Simulation summary

[r²SCAN+U] F₆TiV in R3̄, no. 148: n-type DOS effective mass = 9.1 m₀, effective density of states in the conduction band at room temperature = 6.9e+20 per cm³, energy separation to the next conduction band of the same spin = 0.00 eV, energy offset to the CBM of the other spin channel = 0.45 eV, m_h = 10 m₀, density of states effective mass of holes = 24 m₀
[r²SCAN+rVV10 shifted to the HSE06 gap] C₁₄H₈N₄S₂ in P2₁/c, no. 14: n(589 nm) at 32° from c = 1.68, refractive index n_b at 589 nm = 2.22, index of refraction at 47° to the a-axis for a wavelength of 589 nm = 3.55
[r²SCAN] Ge₃Ni₅Y in Pnma, no. 62: average QTAIM atomic volume of Y = 14.3 Å^3, average QTAIM atomic volume of Ni = 12.6 Å^3, average QTAIM atomic volume of Ge = 15.3 Å^3
[r²SCAN] YbBi2O4Cl in P4/mmm: hole eff. mass (ab plane) = 7.9 m₀, hole effective mass along [001] = 3.6 m₀
[r²SCAN] BiSe₂Ti in C2/c, no. 15: d_NN(Ti–Se) = 2.55 Å, d_NN(Bi–Se) = 2.97 Å
[r²SCAN+U] MoO₆RbU in Imma, no. 74: mean atomic volume = 17.0 A^3/atom
[r²SCAN+U] FeMg₂O₆Sb in P2₁/m, no. 11: magnitude of the Fe spin magnetic moment with spin-orbit coupling = 4.01 μB
[r²SCAN] AuSn₂Sr₂Zn in P6̄m2, no. 187: absolute value of eQV_zz/h at the zinc nucleus = 24.9 MHz, highest Zn NQR frequency = 7.46 MHz
[r²SCAN] GeSi₃ in P4̄m2, no. 115: electron band mass = 0.36 m₀
[r²SCAN] Sr2RhCu2 in Immm: Rh 4d orbital occupancy per atom = 8.9, mean energy of the filled rhodium 4d states measured from the Fermi level = -1.76 eV, Cu 3d orbital occupancy per atom = 9.8, mean energy of the filled copper 3d states measured from the Fermi level = -2.94 eV
[r²SCAN] BaIn₃RhSn in Pmma, no. 51: unscreened Drude plasma energy = 3.32 eV, smallest eigenvalue of the unscreened plasma frequency tensor = 3.01 eV, lowest plasmon energy = 11.65 eV, −ε_1/ε_2 at 633 nm = 0.12, α_s (opaque sample) = 42 %, daylight transmission at 10 nm thickness = 21 %
[r²SCAN] IrPdZnZr in I4̄m2, no. 119: volume-normalized absorption cross section of a small nanosphere in water (400–700 nm) = 13 μm²/μm³, volume-normalized absorption cross section of a small nanosphere in water (700–1350 nm) = 4.7 μm²/μm³
[r²SCAN+rVV10] Bi3AlSe6 in Cmc21: m_e* along a = 0.21 m₀, electron mass parallel to the b-axis = 0.29 m₀, conduction-band effective mass along c = 0.96 m₀
[r²SCAN] CaF₆Sb in R3̄, no. 148: largest sphere-integrated spin magnetisation = 0.18 μB
[r²SCAN+rVV10 shifted to the HSE06 gap] C8H8Cl2O6 in P21/c: n_∞ = 1.77, ε_inf = 3.14, n(589 nm) = 1.82, long-wavelength Δn = 0.356, optical anisotropy Δn (589 nm) = 0.409, Abbe number (ν_d) = 19
[r²SCAN] AlFe₄Y in F4̄3m, no. 216: average QTAIM atomic volume of Y = 14.1 Å^3, average QTAIM atomic volume of Fe = 15.1 Å^3, average QTAIM atomic volume of Al = 15.4 Å^3
[HSE] Pd2SnGe in P21/c: computed band-gap energy = 0.00 eV
[r²SCAN] LaMgIr in Pnma: plasma frequency = 3.28 eV, root mean square (RMS) electron velocity on the Fermi surface = 4.32 ×10⁵ m/s, figure of merit ρ_0λ = 21.8 ×10⁻¹⁶ Ω m², lowest plasma frequency ω_p = 2.85 eV, plasma frequency along the direction where it is highest = 3.56 eV, resistivity–mean free path product along the best axis = 17.1 ×10⁻¹⁶ Ω m²
[r²SCAN] PbGeO3 in R-3: n-type DOS effective mass = 0.95 m₀, effective density of states in the conduction band at room temperature = 2.3e+19 per cm³, energy separation between the two lowest conduction bands = 0.62 eV, m_h = 2.8 m₀, density of states effective mass of holes = 3.5 m₀, hole effective density of states (Nv) at room temperature = 1.6e+20 per cm³
[r²SCAN] CuIr2Te4 in Fd-3m: formation energy = -0.29 eV atom⁻¹
[r²SCAN] Ba2Zn4Sn3Bi in P-4m2: mean atomic volume = 26.4 A^3/atom
[r²SCAN+U] CeK₂O₄Pu in P2/m, no. 10: d_NN(Pu–O) = 2.39 Å, d_NN(Ce–O) = 2.42 Å, d_NN(K–O) = 2.82 Å
[r²SCAN] BaLaIrO6 in P312: density of states at the Fermi level with spin-orbit coupling = 0.67 per eV per atom
[r²SCAN] Fe₂UZn₂₀ in Fd3̄m, no. 227: mean atomic volume = 14.8 A^3/atom